{"compound": "InMg5", "space_group": "No. 189", "system": "neutral Mg vacancy (next to 3 In and 9 Mg), 36-atom simulation cell, Mg-rich chemical potentials", "method": "PET-OMAD-S (machine-learned potential)", "defect formation energy [eV]": 0.5}
{"compound": "BrCl5K6", "space_group": "No. 12", "system": "S incorporated on the Cl sublattice (site 1 of 3), x_S = 20%", "method": "GGA-PBEsol", "remark": "doubtful", "lattice constant c [Å]": 7.795}
{"compound": "CdZn3O4", "space_group": "Cm", "system": "neutral Cd vacancy (site 2 of 2), 32-atom cell, from the pure elements", "method": "GGA-PBE", "defect formation energy [eV]": 4.4}
{"compound": "tetragonal perovskite HfO3Sr", "method": "GGA-PBEsol", "volume [Å³ per atom]": 14}
{"compound": "Ti7Nb3Si6", "space_group": "P-62m", "method": "rVV10", "density of states within about 0.4 eV of the Fermi level [states/eV per atom]": 0.865}
{"compound": "As2BaCo2", "space_group": "No. 139", "system": "(101) surface, 7.4 Å thick film", "method": "WC", "remark": "doubtful: it includes the strain energy of another functional's geometry", "surface energy [J/m²]": 1.1}
{"compound": "SSeSn", "space_group": "No. 186", "system": "sheet, N = 2 layers", "method": "r2SCAN+rVV10", "remark": "doubtful", "electron affinity [eV]": 5.6}
{"compound": "Sn2GeSi3N8", "space_group": "Pm", "method": "LDA", "energy of mixing from Sn3Si3N8 and Ge3Si3N8 in the Pm structure [meV/atom]": 20.96}
{"compound": "TeSO6", "space_group": "R-3", "system": "Nb substituting for Te, 1 in 4", "method": "GGA-PBEsol", "lattice constant a [Å]": 4.685, "lattice constant c [Å]": 12.28, "mean distance from the doped site to its 6 nearest neighbours [Å]": 1.959, "change in volume per atom [%]": 2.143}
{"compound": "ordered K0.5Rb0.5LaSn2O6", "space_group": "No. 139", "method": "GGA-PBE", "volume [Å³ per atom]": 14}
{"compound": "ordered KCl0.6Br0.4", "space_group": "No. 12", "method": "r²SCAN", "mean electron mass [electron masses]": 0.42}
{"compound": "ordered In0.5Ga0.5S", "space_group": "No. 186", "method": "SevenNet-0+D3(BJ) (machine-learned potential)", "bulk modulus [GPa]": 33}
{"compound": "S8SnTi3", "system": "sheet", "method": "HSE", "calculated widest gap near the Fermi level [eV]": 0.608, "calculated gap between filled and empty levels [eV]": 0.608}
{"compound": "wurtzite SnC", "space_group": "P63mc", "system": "(10-10) surface, 15.4 Å film, hydrogen-capped", "method": "GGA-PBEsol", "distance between the film's outermost nuclei other than H [Å]": 13.30, "shortest distance between two atoms other than H [Å]": 2.157}
{"compound": "chalcopyrite InLiTe2", "space_group": "No. 122", "system": "neutral Li vacancy, supercell size: 32 atoms", "method": "vdW-DF-C09", "remark": "doubtful: the moment doesn't fit the electron count, so bands are partly filled on this k-mesh", "net spin moment of the cell [μB]": 0.788, "largest spin moment on one atom [μB]": 0.133}
{"compound": "HfS4Sn", "space_group": "No. 74", "system": "(110) surface, 5.1 Å thick film", "method": "HSE06@PBE", "electron affinity [eV]": 4.5}